Computed values

r2SCAN gives a neutral Al interstitial in HfPt5Al (P4/mmm) (28-atom cell) a density of states within about 0.4 eV of the Fermi energy of 0.130 states/eV per atom.
PBEsol gives the neutral Va_S defect (site 2 of 4) in Cd4HgS4Se (Cm) (30 atoms per supercell, pure elements as reference) a defect formation enthalpy ΔHf of 2.75 eV.